{"formula": "hexagonal close-packed Mo", "xc": "revTPSS", "density of states within about 0.2 eV of the Fermi level [states/eV per atom]": 1.284, "mean Fermi velocity [10⁵ m/s]": 5.200, "energy relative to the bcc structure [meV/atom]": 460.8}
{"formula": "YAgO2", "sg": "P-6m2", "case": "started as P-6m2", "xc": "PBEsol", "remark": "doubtful", "density of states within about 0.2 eV of the Fermi level [states/eV per atom]": 0.128}
{"formula": "Cd2SnSe3", "sg": "P-3m1", "xc": "PBE", "density of states within about 0.2 eV of the Fermi level [states/eV per atom]": 0.093, "shear modulus (Hill average) [GPa]": 24.73, "Young's modulus (Hill average) [GPa]": 64.72, "elastic constant C11 [GPa]": 89.11, "elastic constant C12 [GPa]": 39.99, "elastic constant C13 [GPa]": 41.43}
{"formula": "TiPt3Si4", "sg": "Pm", "case": "-2.25% biaxial strain in the (001) plane", "xc": "WC", "remark": "doubtful: the average over energy may be far from the value at the Fermi level itself, and can even change the other way", "density of states within about 0.2 eV of the Fermi level [states/eV per atom]": 0.562}
{"formula": "β-NiZn", "sg": "Pm-3m", "xc": "PBEsol", "density of states within about 0.2 eV of the Fermi level [states/eV per atom]": 0.598, "mean Fermi velocity [10⁵ m/s]": 4.441}
{"formula": "CoCrS2Br2", "case": "2D sheet", "xc": "PBEsol", "remark": "doubtful", "density of states within about 0.2 eV of the Fermi level [states/eV per atom]": 0.224, "spin polarisation near the Fermi level [%]": 25.45}
{"formula": "Hf2Mo3C5", "sg": "R-3m", "case": "+3% biaxial strain in the (0001) plane", "xc": "PBEsol", "density of states within about 0.2 eV of the Fermi level [states/eV per atom]": 0.391, "energy relative to the unstrained cell [meV/atom]": 23.18, "mean in-plane stress, positive in tension [GPa]": 9.411}
{"formula": "Fe4Co3Pd", "sg": "Cmmm", "xc": "PBE", "density of states within about 0.2 eV of the Fermi level [states/eV per atom]": 0.992, "spin polarisation near the Fermi level [%]": -71.03, "largest spin moment on one atom [μB]": 2.825}
{"formula": "Sr2RuNbO6", "sg": "P4/mmm", "case": "+2% uniaxial strain along [001]", "xc": "PBE", "density of states within about 0.2 eV of the Fermi level [states/eV per atom]": 0.290, "spin polarisation near the Fermi level [%]": -19.82, "largest spin moment on one atom [μB]": 0.535}
{"formula": "Si2Sb2O", "sg": "I4/mmm", "xc": "PBEsol", "density of states within about 0.2 eV of the Fermi level [states/eV per atom]": 0.338}
{"formula": "Co3Au", "sg": "Pm-3m", "case": "+4.5% uniaxial strain along [111]", "xc": "PBEsol", "density of states within about 0.2 eV of the Fermi level [states/eV per atom]": 1.087, "mean Fermi velocity [10⁵ m/s]": 3.118, "spin polarisation near the Fermi level [%]": -74.34, "largest spin moment on one atom [μB]": 1.812, "energy relative to the unstrained cell [meV/atom]": 24.57, "uniaxial stress, positive in tension [GPa]": 13.76}
{"formula": "Hg5Sn", "sg": "R32", "xc": "PBE+D3(BJ)", "density of states within about 0.2 eV of the Fermi level [states/eV per atom]": 0.347}